{"compound": "RuAl12", "space_group": "Im-3, no. 204", "system": "neutral aluminum vacancy defect, supercell of 26 atoms", "method": "HSE06", "density of states within about 0.4 eV of the Fermi energy [states/eV per atom]": 0.243}
{"compound": "CuCrO4", "space_group": "Cmcm, no. 63", "method": "optB88-vdW", "density of states within about 0.4 eV of the Fermi energy [states/eV per atom]": 0.454, "spin polarisation in the vicinity of the Fermi level [%]": -37.02, "highest spin magnetic moment among all atomic sites [μB]": 0.509}
{"compound": "fcc Al", "system": "tantalum substitutional, 3.7% Ta substitution", "method": "r²SCAN", "density of states within about 0.4 eV of the Fermi energy [states/eV per atom]": 0.406}
{"compound": "Zr2Ni2P3", "space_group": "P-1, no. 2", "system": "palladium dopant on a nickel site (site 1 of 2), 1/8 substitution", "method": "EV93", "density of states within about 0.4 eV of the Fermi energy [states/eV per atom]": 0.452}
{"compound": "Hf2TaMoSi2", "space_group": "Pmc21, no. 26", "system": "neutral molybdenum on the hafnium site (9-fold site), supercell of 24 atoms", "method": "MS-B86bl", "density of states within about 0.4 eV of the Fermi energy [states/eV per atom]": 0.372}
{"compound": "CoAgCu5", "space_group": "P1, no. 1", "system": "palladium dopant on a copper site (next to 1 Ag, 1 Co and 10 Cu), 1/20 substitution", "method": "HSE06", "density of states within about 0.4 eV of the Fermi energy [states/eV per atom]": 0.242, "net spin magnetization integrated over the cell [μB]": 0.022, "highest spin magnetic moment among all atomic sites [μB]": 2.032}
{"compound": "Mg2Pd3Sn2", "space_group": "R3m, no. 160", "system": "cadmium dopant on a palladium site (site 2 of 3), 1/12 substitution", "method": "HSE12s", "density of states within about 0.4 eV of the Fermi energy [states/eV per atom]": 0.320}
{"compound": "HfZrPt2", "space_group": "P4mm", "method": "r2SCAN+SOC", "density of states within about 0.4 eV of the Fermi energy [states/eV per atom]": 0.780}
{"compound": "YTaGe", "space_group": "I4/mmm, no. 139", "system": "neutral tantalum vacancy defect, supercell of 30 atoms", "method": "r2SCAN+SOC", "density of states within about 0.4 eV of the Fermi energy [states/eV per atom]": 0.817}
{"compound": "NiSiP2", "space_group": "P3m1, no. 156", "system": "antimony dopant on a silicon site, 1/9 substitution", "method": "PBEsol", "density of states within about 0.4 eV of the Fermi energy [states/eV per atom]": 0.359}
{"compound": "GeSiC", "space_group": "Cm, no. 8", "system": "phosphorus dopant on a carbon site (site 1 of 2), 1/12 substitution", "method": "rev-vdW-DF2", "density of states within about 0.4 eV of the Fermi energy [states/eV per atom]": 0.127}
{"compound": "La3RuIn", "space_group": "R3c, no. 161", "method": "PBEsol", "density of states within about 0.4 eV of the Fermi energy [states/eV per atom]": 0.864}